Computed values

We ran AM05 on the (11-20) surface of TlPb (R-3m) (10.3 Å film) and found that its vacuum work function is 3.49 eV.
We ran DFT (PBE) on a HfNbO8Ta2(010) slab (Imm2, #44) (thickness t = 3.5 Å) and found that its vacuum work function is 5.06 eV.
When a GeSiTi2(010) slab (C2/m, #12) (thickness t = 5.5 Å) is calculated with r2SCAN meta-GGA, the vacuum work function is 4.11 eV.
We ran DFT (PBEsol) on a PdPtSi2(100) slab (Pmn21, #31) (thickness t = 5.3 Å) and found that its vacuum work function is 4.77 eV.
We ran DFT (PBEsol) on a fluorite-type Al2Cu(110) slab (thickness t = 8.1 Å) and found that its vacuum work function is 4.59 eV.
We ran DFT (PBEsol) on substitutional Sb on the S site in a sheet of SSeZr (1 in every 12 substituted) (remark: doubtful) and found that its vacuum work function is 5.67 eV.
When an AlGaSb2(010) slab (Cm, #8) (thickness t = 11.2 Å) is calculated with PW91, the vacuum work function is 4.34 eV.
When a CoCuTe4(001) slab (P21/c, #14) (thickness t = 12.7 Å) is calculated with DFT (PBEsol), the vacuum work function is 4.64 eV.
When a GeLiSi(11-20) slab (R3m, #160) (thickness t = 7.7 Å) is calculated with RPBE+D3, the vacuum work function is 3.25 eV.
When a 2D sheet of HfSeTe (P3m1, #156) (thickness of 4 layers) is calculated with DFT-LDA (remark: doubtful), the vacuum work function is 5.13 eV.
When a Fe2MnNi3(001) slab (P2/m, #10) (thickness t = 12.2 Å) is calculated with DFT (PBEsol), the vacuum work function is 5.00 eV.
When a (10-10) film of PtCrSb2 (about 7 Å thick, with Bi for the outermost Sb) is calculated with DFT-LDA, the vacuum work function is 4.42 eV.
When an AsBeGeP(11-20) slab (R3m, #160) (thickness t = 5.6 Å) is calculated with DFT (PBEsol), the vacuum work function is 5.44 eV.
We ran DFT (PBEsol) on a SnTi2Zn(110) slab (Pmmm, #47) (thickness t = 11.8 Å) and found that its vacuum work function is 4.27 eV.
When a (11-20) film of LuB2 (about 10 Å thick) is calculated with DFT-LDA, the vacuum work function is 3.67 eV.
We ran rev-vdW-DF2 on a PtSeTe(010) slab (Cm, #8) (thickness t = 3.9 Å) and found that its vacuum work function is 4.57 eV.